{"formula": "NHNH(a) → 2 NH(a) over Ru(0001)", "xc": "RPBE//rev-vdW-DF2", "intrinsic activation energy of the surface step, from the adsorbed reactant [eV]": 0.72, "apparent activation energy relative to the gas-phase reactant [eV]": -0.92}